* Fe2GeSi (space group P-6m2), biaxially strained by +3% in the (0001) plane: DFT (PBEsol) total magnetic moment per atom 0.53 μB/atom [lab value: unstrained FeSi0.5Ge0.5 (alloy, P213): saturation moment per atom 0.1 μB (polycrystal, spontaneous moment)]
* AlBi2FeO6 (space group R3), sheared by +6.75% between the [1-100] and [0001] axes: HSE06 hybrid DFT total magnetic moment per atom 0.50 μB/atom